HSE06//r2SCAN+rVV10 gives rutile-phase TiO<sub>2</sub>(110), fluorinated and restructured, with terminal and bridging F, 2 F having replaced each of 3.5 O per nm² (in-plane supercell area: 1.15 nm2) (remark: a rebuilt layer, which a real surface needn't reach; sensitive to the slab's thickness) a LUMO energy of the top half of the slab with respect to the vacuum level of -5.51 eV.